DFT results

crystal, space group, system, functional, remark, result, measured
Pb4Lu2O7, No. 46, spin polarisation off, DFT (r2SCAN), -, crystal density 8.98 g/cm^3; cohesion energy 5.27 eV/atom, -
La3Tm, P63/mmc, -, DFT (r2SCAN), 4f levels left out, calculated energy band gap 0.00 eV, -
Mg2MoN3, No. 63, -, DFT (r2SCAN), -, formation enthalpy -0.89 eV/atom, -
germanium monosulfide, No. 166, -, "an independent-particle absorption spectrum (r²SCAN+D4, shifted to HSE06's gap)", -, calculated absorption onset relative to the band gap 0.59 eV; Δn(589 nm) 0.347; refractive index at 589 nm 3.94, GeS (Pnma): refractive index 3.48 (at 589 nm)
GdCuO2, No. 62, -, DFT (r2SCAN), -, shear modulus 39 GPa; Young modulus 106 GPa, -
BiGeSbO5, No. 9, -, r²SCAN+rVV10, -, crystal density 6.97 g/cm^3; formation energy with respect to competing phases 33 meV/atom; cohesion energy 4.53 eV/atom, -
scheelite-type lead molybdate, -, "temperature: 900, bands: hse06, carriers: electrons, doping: 19", strained cells' stresses (r²SCAN), -, longitudinal (P-wave) modulus fed into AMSET 110 GPa, -
GeVF8, Pmna, "temperature: 300, mass of: Ge, mass: 195.0", "Boltzmann equation in r²SCAN+U+rVV10, with Ge's mass set to 195", -, "average phonon linewidth-to-frequency ratio at 300 K from the r2SCAN+U Boltzmann transport equation with the mass of one element modified 3.28 %; fraction of κL due to wave-like tunneling at 300 K from the r2SCAN+U Boltzmann transport equation with one element's atomic mass altered 9.29 %; τ_4ph⁻¹/τ_tot⁻¹ of heat-carrying modes (300 K, BTE, r²SCAN+U, modified mass for one element) 12.1 %; mean free path above which phonons carry half of the heat at 300 K (Boltzmann transport equation, r²SCAN+U, altered mass for one element) 13.3 nm", -
CsCl2F, R3m, -, DFT (r2SCAN), -, crystal density 3.32 g/cm^3; formation energy with respect to competing phases 33 meV/atom; cohesion energy 2.56 eV/atom, -
RaBa2PbTe4, Cmmm, "temperature: 600, bands: hse06, doping: 21", "Boltzmann transport at a constant relaxation time (r²SCAN's bands fitted to HSE06's, with spin-orbit coupling)", -, "Seebeck coefficient at 600 K and a hole concentration of 10²¹ cm⁻³ in the constant relaxation time approximation 121 uV/K; conductivity mass for p-type doping of 10²¹ cm⁻³ at 600 K 1.91 mₑ; complexity factor Nv*K* for p-type doping of 10²¹ carriers/cm³ at 600 K 1.3; p-type PF_max (600 K, τ = 10 fs) 22.7 μW/(cm K²); maximum p-type power factor along the best axis at 600 K (τ = 10 fs) 27.3 μW/(cm K²); p-type power factor anisotropy at 600 K (best-axis peak over worst-axis value at the same doping) 1.7", -
Pd3Au2Cd, No. 12, -, DFT (r2SCAN), -, room-temperature resistivity 3.4 μΩ cm, -
FeTi3Nb2O12, No. 65, -, r²SCAN+U, -, maximum magnetic moment on an individual atom 3.42 μ_B; magnetization 0.00 T; E(lowest non-FM order) − E(FM) -8 meV per magnetic atom, -
Sr2NbVO6, I4/m, -, "r²SCAN+U with independent particles and r²SCAN+U's gap, at long wavelengths", -, independent-particle birefringence Δn in the long-wavelength limit 0.020; static refractive index in the independent-particle approximation 2.39, -
NiGe(BO3)2, No. 148, temperature: 300, Boltzmann equation in r²SCAN+U, without scattering by spins, "average lattice thermal conductivity at 300 K (r2SCAN+U) 21.2 W m⁻¹ K⁻¹; minimum over directions of the lattice thermal conductivity κl at 300 K from Boltzmann transport using r2SCAN with a Hubbard U correction 17.09 W m⁻¹ K⁻¹; lattice thermal conductivity anisotropy κ_max/κ_min at 300 K (r2SCAN+U, BTE) 1.36", -
YFe3IrAs12, No. 148, -, DFT (r2SCAN), -, crystal density 7.73 g/cm^3; formation energy with respect to competing phases 25 meV/atom; cohesion energy 3.89 eV/atom, -
LuScNi4B4C2, P4/mmm, spin-orbit: if heavy, "Eliashberg theory (on r²SCAN's linear response, with PBEsol's spin-orbit correction)", -, "superconducting critical temperature Tc from the isotropic Eliashberg equations 19.3 K; anisotropic Eliashberg Tc (r2SCAN, with any spin-orbit correction) 22.6 K; dimensionless e-ph coupling constant 1.16; logarithmic average phonon frequency ω_log in r2SCAN, including any spin-orbit correction 22.7 meV; γ (r2SCAN, with SOC correction if any) 35.60 mJ/(mol K²); clean-limit London penetration depth (r2SCAN, with any spin-orbit correction) 64 nm", -
ordered Be2Ge0.5Si0.5(021) slab, No. 65, -, DFT (r2SCAN), -, E_surf 0.24 J m⁻², -
V2SiO4, No. 62, -, r²SCAN+U, -, formation enthalpy -2.58 eV/atom, -
cuprous ferrite, No. 33, -, r²SCAN+U, -, formation enthalpy -1.14 eV/atom, "CuFeO2 (R-3m): formation enthalpy -127.3 kcal/mol, or -1.38 eV/atom (single crystal, 298 K)"
Ba5Sn6O15, No. 164, -, r²SCAN+rVV10 with independent particles and HSE06's gap, -, variation of the optical absorption onset with polarisation 0.34 eV; ion-clamped dielectric constant within the independent-particle approximation (IPA) 4.25; theoretical maximum solar cell efficiency for a film 500 nm thick 9.1 %; linear absorption coefficient at a wavelength of 589 nm 0.00 per μm, -
NiPdO2, Pmmm, -, hybrid DFT (HSE06), -, magnetic moment 0.00 μ_B/atom, -
ZnGaAs3, Pnn2, -, DFT (r2SCAN), -, magnetic moment 0.00 μ_B/atom, -
GeO, R3, -, DFT (r2SCAN), -, formation enthalpy -1.18 eV/atom, GeO (phase not stated): formation enthalpy -262 kJ/mol (298 K)
CrRhF6, No. 149, temperature: 300, hybrid DFT (HSE06), -, fraction of the scattering of heat-carrying phonons arising from four-phonon (4ph) processes in an HSE06 Boltzmann transport calculation at 300 K 6.1 %; phonon MFP at 50% of cumulative κL at 300 K from the HSE06 Boltzmann transport equation 62.8 nm, -